Computed values

| formula | symmetry | system | functional | remark | result |
|---|---|---|---|---|---|
| ordered CdTe<sub>0.75</sub>Se<sub>0.25</sub> | P-43m | - | DFT (PBE) | - | cell length a 6.493 Å |
| BeCu<sub>3</sub>O<sub>4</sub> | P3m1 | - | DFT (PBEsol) | doubtful | largest atomic spin magnetic moment 0.221 μ_B |
| tin dioxide | P3<sub>2</sub>21 | (0001) surface plane, t<sub>film</sub> = 10.4 Å | MACE-MPA-0 (machine-learned potential) | - | surface energy per unit area 0.35 J m⁻² |
| Al2PSb | R3m | (11-20) surface, 16.6 Å film | PBE0@PBE | - | ionization energy 5.43 eV |
| CoFe | Cmmm | (100) surface, 8.3 Å film | DFT (PBEsol) | - | average nearest-neighbor distance 2.360 Å; slab thickness d between the centres of the outermost atoms 6.886 Å; closest atom–atom distance 2.334 Å |
| B2 cobalt aluminide | Pm-3m | - | revTPSS | - | density of states within about 0.4 eV of the Fermi energy 0.390 states/eV per atom |
| iridarsenite (iridium diarsenide) | - | (010) surface plane, t<sub>film</sub> = 12.2 Å | DFT (PBEsol) | - | work function φ 4.95 eV |
| B20 manganese monosilicide | - | (001) surface plane, t<sub>film</sub> = 8.9 Å | r2SCAN meta-GGA | - | density of states within about 0.2 eV of the Fermi energy 0.561 states/eV per atom; spin polarization ratio near the Fermi energy 8.46 %; largest atomic spin magnetic moment 3.210 μ_B |
| R8 silicon | R-3 | point defect As<sub>Si</sub> (site 2 of 2), 1 in every 32 substituted | DFT (PBE) | - | cell length a 9.491 Å; unit-cell edge length c 5.670 Å; average of the 4 shortest interatomic distances from the doping site 2.478 Å; atomic volume change ΔΩ/Ω<sub>0</sub> 0.748 % |
| TiVS<sub>4</sub> | P2/m | atomically thin sheet, 2L | PBE+D3(BJ) | - | density of states within about 0.2 eV of the Fermi energy 0.559 states/eV per atom; spin polarization ratio near the Fermi energy 29.31 %; largest atomic spin magnetic moment 0.462 μ_B |
| ordered InP<sub>0.5</sub>Sb<sub>0.5</sub> | P3m1 | point defect Te<sub>Sb</sub>, 1 in every 9 substituted | PET-OMat-S (machine-learned potential) | - | energy of substitution -0.56 eV |
| ordered Sc<sub>0.5</sub>Al<sub>0.5</sub>N | P4/mmm | (110) surface plane, t<sub>film</sub> = 8.6 Å | r2SCAN meta-GGA | - | theoretical bandgap 1.82 eV |